Simulation summary

[r2SCAN meta-GGA] Mo2DyCsO8 (P2/c): vibrational Helmholtz energy A_vib at 50 K = 66 meV/atom, vibrational Helmholtz energy A_vib at 100 K = 62 meV/atom, vibrational Helmholtz energy A_vib at 200 K = 49 meV/atom, vibrational Helmholtz energy A_vib at 298 K = 27 meV/atom, vibrational Helmholtz energy A_vib at 600 K = -75 meV/atom, vibrational Helmholtz energy A_vib at 1000 K = -265 meV/atom
[r2SCAN meta-GGA] antiperovskite Li3OBr (Pm-3m): vibrational Helmholtz energy A_vib at 50 K = 55 meV/atom, vibrational Helmholtz energy A_vib at 100 K = 53 meV/atom, vibrational Helmholtz energy A_vib at 200 K = 42 meV/atom, vibrational Helmholtz energy A_vib at 298 K = 24 meV/atom, vibrational Helmholtz energy A_vib at 600 K = -72 meV/atom, vibrational Helmholtz energy A_vib at 1000 K = -257 meV/atom
[r2SCAN meta-GGA] CaLa2TiO6 (P21/c): vibrational Helmholtz energy A_vib at 50 K = 57 meV/atom, vibrational Helmholtz energy A_vib at 100 K = 55 meV/atom, vibrational Helmholtz energy A_vib at 200 K = 44 meV/atom, vibrational Helmholtz energy A_vib at 298 K = 25 meV/atom, vibrational Helmholtz energy A_vib at 600 K = -71 meV/atom, vibrational Helmholtz energy A_vib at 1000 K = -255 meV/atom
[r2SCAN meta-GGA] KLi6TaO6 (R-3m): vibrational Helmholtz energy A_vib at 50 K = 75 meV/atom, vibrational Helmholtz energy A_vib at 100 K = 74 meV/atom, vibrational Helmholtz energy A_vib at 200 K = 68 meV/atom, vibrational Helmholtz energy A_vib at 298 K = 55 meV/atom, vibrational Helmholtz energy A_vib at 600 K = -18 meV/atom, vibrational Helmholtz energy A_vib at 1000 K = -170 meV/atom
[r2SCAN meta-GGA] SrBe3O4 (P-62c): vibrational Helmholtz energy A_vib at 50 K = 98 meV/atom, vibrational Helmholtz energy A_vib at 100 K = 97 meV/atom, vibrational Helmholtz energy A_vib at 200 K = 91 meV/atom, vibrational Helmholtz energy A_vib at 298 K = 80 meV/atom, vibrational Helmholtz energy A_vib at 600 K = 18 meV/atom, vibrational Helmholtz energy A_vib at 1000 K = -117 meV/atom
[r2SCAN meta-GGA] Zn2GeSiN4 (I-4): vibrational Helmholtz energy A_vib at 50 K = 85 meV/atom, vibrational Helmholtz energy A_vib at 100 K = 84 meV/atom, vibrational Helmholtz energy A_vib at 200 K = 78 meV/atom, vibrational Helmholtz energy A_vib at 298 K = 65 meV/atom, vibrational Helmholtz energy A_vib at 600 K = -5 meV/atom, vibrational Helmholtz energy A_vib at 1000 K = -150 meV/atom
[r2SCAN meta-GGA] orthorhombic ZnGeN2: vibrational Helmholtz energy A_vib at 50 K = 77 meV/atom, vibrational Helmholtz energy A_vib at 100 K = 76 meV/atom, vibrational Helmholtz energy A_vib at 200 K = 69 meV/atom, vibrational Helmholtz energy A_vib at 298 K = 54 meV/atom, vibrational Helmholtz energy A_vib at 600 K = -22 meV/atom, vibrational Helmholtz energy A_vib at 1000 K = -178 meV/atom
[r²SCAN+rVV10] MnK6Se4 (P63mc): vibrational Helmholtz energy A_vib at 50 K = 20 meV/atom, vibrational Helmholtz energy A_vib at 100 K = 14 meV/atom, vibrational Helmholtz energy A_vib at 200 K = -12 meV/atom, vibrational Helmholtz energy A_vib at 298 K = -51 meV/atom, vibrational Helmholtz energy A_vib at 600 K = -212 meV/atom, vibrational Helmholtz energy A_vib at 1000 K = -486 meV/atom
[r2SCAN meta-GGA] CsAsF6 (R-3): vibrational Helmholtz energy A_vib at 50 K = 56 meV/atom, vibrational Helmholtz energy A_vib at 100 K = 51 meV/atom, vibrational Helmholtz energy A_vib at 200 K = 33 meV/atom, vibrational Helmholtz energy A_vib at 298 K = 6 meV/atom, vibrational Helmholtz energy A_vib at 600 K = -111 meV/atom, vibrational Helmholtz energy A_vib at 1000 K = -323 meV/atom
[r2SCAN meta-GGA] Pd3CaBa2O6 (Fmmm): vibrational Helmholtz energy A_vib at 50 K = 52 meV/atom, vibrational Helmholtz energy A_vib at 100 K = 49 meV/atom, vibrational Helmholtz energy A_vib at 200 K = 35 meV/atom, vibrational Helmholtz energy A_vib at 298 K = 13 meV/atom, vibrational Helmholtz energy A_vib at 600 K = -94 meV/atom, vibrational Helmholtz energy A_vib at 1000 K = -292 meV/atom
[r2SCAN meta-GGA] stannite CoCu2SiS4: vibrational Helmholtz energy A_vib at 50 K = 45 meV/atom, vibrational Helmholtz energy A_vib at 100 K = 42 meV/atom, vibrational Helmholtz energy A_vib at 200 K = 28 meV/atom, vibrational Helmholtz energy A_vib at 298 K = 4 meV/atom, vibrational Helmholtz energy A_vib at 600 K = -109 meV/atom, vibrational Helmholtz energy A_vib at 1000 K = -316 meV/atom
[r2SCAN meta-GGA] Sr7SnB6O18 (R-3): vibrational Helmholtz energy A_vib at 50 K = 86 meV/atom, vibrational Helmholtz energy A_vib at 100 K = 84 meV/atom, vibrational Helmholtz energy A_vib at 200 K = 74 meV/atom, vibrational Helmholtz energy A_vib at 298 K = 57 meV/atom, vibrational Helmholtz energy A_vib at 600 K = -28 meV/atom, vibrational Helmholtz energy A_vib at 1000 K = -192 meV/atom
[r²SCAN+U] ordered Ta0.5Nb0.5VO3 (R3): vibrational Helmholtz energy A_vib at 50 K = 65 meV/atom, vibrational Helmholtz energy A_vib at 100 K = 64 meV/atom, vibrational Helmholtz energy A_vib at 200 K = 56 meV/atom, vibrational Helmholtz energy A_vib at 298 K = 40 meV/atom, vibrational Helmholtz energy A_vib at 600 K = -44 meV/atom, vibrational Helmholtz energy A_vib at 1000 K = -211 meV/atom
[r2SCAN meta-GGA] scottyite (Cu2BaSi2O7): vibrational Helmholtz energy A_vib at 50 K = 79 meV/atom, vibrational Helmholtz energy A_vib at 100 K = 77 meV/atom, vibrational Helmholtz energy A_vib at 200 K = 68 meV/atom, vibrational Helmholtz energy A_vib at 298 K = 52 meV/atom, vibrational Helmholtz energy A_vib at 600 K = -31 meV/atom, vibrational Helmholtz energy A_vib at 1000 K = -195 meV/atom
[r²SCAN+rVV10] HgAsP (R3m): vibrational Helmholtz energy A_vib at 50 K = 26 meV/atom, vibrational Helmholtz energy A_vib at 100 K = 16 meV/atom, vibrational Helmholtz energy A_vib at 200 K = -15 meV/atom, vibrational Helmholtz energy A_vib at 298 K = -57 meV/atom, vibrational Helmholtz energy A_vib at 600 K = -227 meV/atom, vibrational Helmholtz energy A_vib at 1000 K = -513 meV/atom
[r2SCAN meta-GGA] TiZnN2 (I-42d): vibrational Helmholtz energy A_vib at 50 K = 73 meV/atom, vibrational Helmholtz energy A_vib at 100 K = 71 meV/atom, vibrational Helmholtz energy A_vib at 200 K = 63 meV/atom, vibrational Helmholtz energy A_vib at 298 K = 49 meV/atom, vibrational Helmholtz energy A_vib at 600 K = -32 meV/atom, vibrational Helmholtz energy A_vib at 1000 K = -192 meV/atom